Calculated properties

gas-phase reaction GaCl(OiPr)2 → GaCl(OiPr) + OiPr / CCSD(T)//PBE0-D3(BJ) (remark: not checked against measurements) / bond dissociation enthalpy at 298 K 386.1 kJ/mol
the gas-phase reaction ZnMe(SiCl3) → ZnMe + SiCl3 / PBE0-D3(BJ) / bond dissociation enthalpy at 298 K 287.1 kJ/mol / reaction entropy at 298 K and 1 bar 160 J/(mol K)
gas-phase reaction Ag(Me-amd) → Ag + Me-amd, Me-amd: N,N'-dimethylacetamidinato / ωB97M(2)//PBE0-D3(BJ) (remark: not checked against measurements) / bond dissociation enthalpy at 298 K 198.1 kJ/mol
gas-phase reaction SiMe3(NSi2H6) → SiMe3 + NSi2H6, NSi2H6: disilylamido / PBE0-D3(BJ) (remark: not checked against measurements) / bond dissociation enthalpy at 298 K 464.8 kJ/mol / reaction entropy at 298 K and 1 bar 199 J/(mol K)
gas-phase reaction MoF4(OH) → MoF3(OH) + F / CCSD(T)//PBE0-D3(BJ) / bond dissociation enthalpy at 298 K 416.2 kJ/mol
gas-phase reaction InH2(SMe) → InH2 + SMe / ωB97M(2)//PBE0-D3(BJ) (remark: not checked against measurements) / bond dissociation enthalpy at 298 K 306.5 kJ/mol
gas-phase reaction ZrCp2Me2 → ZrCp2Me + Me / r2SCAN-D4//PBE0-D3(BJ) (remark: not checked against measurements) / bond dissociation enthalpy at 298 K 241.7 kJ/mol
gas-phase reaction GaCl2(Me-amd) → GaCl2 + Me-amd, Me-amd: N,N'-dimethylacetamidinato / PBE0-D3(BJ) (remark: not checked against measurements) / bond dissociation enthalpy at 298 K 386.5 kJ/mol / reaction entropy at 298 K and 1 bar 175 J/(mol K)
gas-phase reaction AsMe2(CF3) → AsMe2 + CF3 / PBE0-D3(BJ) / bond dissociation enthalpy at 298 K 267.4 kJ/mol / reaction entropy at 298 K and 1 bar 181 J/(mol K)
gas-phase reaction Ge(NiPr2)4 → Ge(NiPr2)3 + NiPr2 / ωB97M-V//PBE0-D3(BJ) (remark: not checked against measurements) / bond dissociation enthalpy at 298 K 233.4 kJ/mol / ΔG_r at 298 K and 1 bar 162 kJ/mol / ΔG_r at 500 K and 1 bar 115 kJ/mol / ΔG_r at 700 K and 1 bar 69 kJ/mol
gas-phase reaction Sb(SH)3 → Sb(SH)2 + SH / PBE0-D3(BJ) (remark: not checked against measurements) / bond dissociation enthalpy at 298 K 251.0 kJ/mol / reaction entropy at 298 K and 1 bar 148 J/(mol K)
gas-phase reaction P(OEt)3 → P(OEt)2 + OEt / PBE0-D3(BJ) (remark: not checked against measurements) / bond dissociation enthalpy at 298 K 362.1 kJ/mol / reaction entropy at 298 K and 1 bar 207 J/(mol K)